Simulation summary

crystal & space group & system & theory & remark & result \\
\hline
bilayer of H-MoSTe (Te-Mo-S from the bottom) on MoSe2 sliding from AbA BaB to AbA CbC stacking & - & anion positions in capital letters, lowest plane first, strained to remove the lattice mismatch & r²SCAN+rVV10 & not checked against measurements & interlayer binding energy (in AbA BaB stacking) 22.59 meV/Å²; sliding barrier (out of AbA BaB stacking) 32.98 meV per unit cell; sliding barrier per area (out of AbA BaB stacking) 3.444 meV/Å²; sliding barrier (out of AbA CbC stacking) 1.59 meV per unit cell; peak interlayer shear stress (out of AbA BaB stacking) 657 MPa \\
wurtzite GaN with Mg on 16.7% of the cation sites and Ti on 16.7% of the cation sites & - & (0001) film at -2% biaxial strain, one quasi-random Ga32Mg8Ti8N48 cell & LDA & not checked against measurements & longitudinal sound speed along c at open circuit 7.97 km/s \\
hexagonal ruthenium metal & P6$_3$/mmc & kink in the densely packed steps, which alternate between type A and type B, on the (0001) facet, A/B step average, obtained from the unreconstructed kinked ($\bar{1}$ 3 $\bar{2}$ 18) surface with 8.4 Å terraces and a kink every 6.7 Å & RPBE on rescaled PBEsol geometries & the same calculation in r2SCAN+rVV10 missed its lab check & kink formation energy 265 meV; mean distance between thermal kinks (estimated at 25 °C for independent kinks) 4100 nm; mean distance between thermal kinks (estimated at 200 °C for independent kinks) 90 nm; mean distance between thermal kinks (estimated at 400 °C for independent kinks) 13 nm \\
Mn interstitial in a-SiO$_2$ & - & charge state +3, E$_F$ at midgap, averaged over the lowest-energy site of each cell & r2SCAN & not checked against measurements; a learned potential made the glass & solution energy (against bulk Mn) 6.61 eV; solution energy (against a free Mn atom) 3.39 eV \\